When SnGeS₂Se₂ (space group P2/m) is calculated with HSE06@PBE, the calculated lowest direct band-gap energy E_dir is 1.159 eV. When Ti₃Pd₃GeSi₂ (space group P6̄2m) is calculated with PET-OMat-S (machine-learned potential), the elastic tensor component C44 is 85.36 GPa, the polycrystalline Poisson's ratio ν (Hill average) is 0.327, the longitudinal sound speed in the polycrystalline material is 5.755 km/s, the transverse acoustic velocity vT in polycrystalline form is 2.916 km/s and the Debye temperature from elastic constants is 391.5 K. When Mn₂FeB₂O₆ (space group Pnnm) is calculated with DFT (r2SCAN), the net spin moment is 0.0 μ_B/atom. When GeBiSb₃Se₇ (space group P3m1) is calculated with r²SCAN+rVV10, the theoretical density is 6.231 g/cm³, the average distance from each atom to its closest neighbor is 2.822 Å, the a is 4.041 Å, the c-axis lattice parameter is 22.61 Å and the avg. 1NN shell distance (Se site) is 2.890 Å. We ran DFT (PBEsol) on Lu3CuS3Te2 (space group P-62m) and found that its me* is 0.89 mₑ. We ran TPSS on SbTe4 (space group P4/mcc) (remark: doubtful) and found that its density of states within about 0.2 eV of the Fermi energy is 0.323 states/eV per atom. We ran GW (G0W0 from PBE) on KBeSb (space group P6₃/mmc) and found that its calculated electronic band gap is 1.6 eV. We ran PET-OMat-S (machine-learned potential) on In₄SbP₃ (space group P4̄3m) (ε_biax = +0.8% in the (001) plane) and found that its mean atomic volume is 29 Å³/atom. We ran PET-OMat-S (machine-learned potential) on Fe₄Co₅Pt (space group Cmmm) (+0.5% axial strain in the [001] direction) and found that its mean atomic volume is 12 Å³/atom. We ran DFT (r2SCAN) on TaVS5 (space group I4mm) (on the lattice of TaNbS5) and found that its average distance from each atom to its closest neighbor is 2.293 Å and its ⟨dNN⟩ (V site, 5-fold coordination) is 2.304 Å. We ran DFT (PBE) on brookite TiO2 (space group Pbca) (+3% biaxial strain in the (100) plane, other dimensions held) and found that its calculated electronic band gap is 2.5 eV. Experimentally, unstrained TiO2 (brookite, Pbca) has a band gap of 3.0 eV. We ran SevenNet-l3i5+D3(BJ) (machine-learned potential) on YNiSb (space group F4̄3m) and found that its compression modulus is 109 GPa. When Ga₂B₂N₃As (space group Pmm2) is calculated with DFT (PBE), the calculated lowest direct band-gap energy E_dir is 1.441 eV. We ran DFT (PBE) on Hf₂S₃O (space group P2₁) (ε_biax = -1.6% in the (100) plane) and found that its E_strain is 4.157 meV/atom and its mean in-plane stress (negative in compression) is -2.148 GPa. We ran DFT (r2SCAN) on an isolated sheet of SnPtS₄ (constrained to the SnPtSe₄ lattice) and found that its VBM depth below vacuum is 6.6 eV. We ran DFT (PBEsol) on In₂AlNP₂ (space group P3m1) (pressurized to 4.5 GPa) and found that its mean atomic volume is 19 Å³/atom. When GaInO3 (space group R-3c) is calculated with DFT (r2SCAN) (remark: doubtful), the orientationally averaged effective hole mass (harmonic average) is 1.470 mₑ. We ran PET-OMAD-S+D3(BJ) (machine-learned potential) on Ba₂ZrTiO₆ (space group P4/mmm) (ε_biax = -1.5% in the (001) plane) and found that its mean atomic volume is 13 Å³/atom. When indium phosphide (space group P6₃mc) (constrained to the InAs lattice) is calculated with DFT (PBEsol), the lowest optical-branch frequency at the BZ center (negative for an imaginary mode) is 55.63 cm-1. We ran DFT (LDA) on rhombohedral BTO and found that its calculated electronic band gap is 2.1 eV. In the lab, BaTiO3 (P4mm) shows a band gap of 3.3 eV (n-type). We ran DFT (PBE) on SrLuAl₄Ge₄ (space group P2/m) (ε_biax = +1.6% in the (001) plane) and found that its density of states within about 0.2 eV of the Fermi energy is 0.235 states/eV per atom and its mean in-plane stress (negative in compression) is 1.791 GPa. We ran MACE-MPA-0 (machine-learned potential) on GaScO₃ (space group R3) (remark: without LO-TO splitting) and found that its highest optical phonon frequency at Γ is 626 cm-1. We ran optB88-vdW on LiNbO2 (space group P63/mmc) (+2% biaxial strain in the (11-20) plane) and found that its calculated electronic band gap is 1.5 eV. When Cd6Se5Te (space group R3) (+2% uniaxial strain along [0001]) is calculated with DFT (LDA), the average transverse strain is -0.631 %. We ran DFT (PBEsol) on Zn₅S₄Se (space group R3m) (pressurized to 12 GPa) and found that its volumetric change is -11.38 %. We ran DFT (r2SCAN) on a sheet of V3Se4S2 (on the lattice of Sn3Se4S2) and found that its net spin moment is 0.3 μ_B/atom. We ran MACE-MPA-0 (machine-learned potential) on Ba₄Sb₃ (space group I4̄3d) and found that its enthalpy of formation is -1.0 eV per atom. We ran DFT (PBEsol) on AlInN2 (space group P4/mmm) and found that its compression modulus is 212 GPa. When TaNbN₂ (space group P6̄) is calculated with RPBE, the density of states within about 0.4 eV of the Fermi energy is 0.129 states/eV per atom. We ran SevenNet-0 (machine-learned potential) on LaScO3 (space group P3m1) (remark: without LO-TO splitting) and found that its highest optical phonon frequency at Γ is 589 cm-1. We ran DFT (PBE) on Fe₃AsO₇ (space group R3m) (without spin polarization) and found that its a is 7.971 Å, its c-axis lattice parameter is 6.689 Å, its theoretical density is 4.798 g/cm³ and its average distance from each atom to its closest neighbor is 1.784 Å. We ran DFT (PBE) on ZrTi₂Si₂Ge (space group Cmmm) (pressurized to 5 GPa) and found that its longest Zr bond length in the first coordination shell is 3.000 Å and its volumetric change is -4.238 %.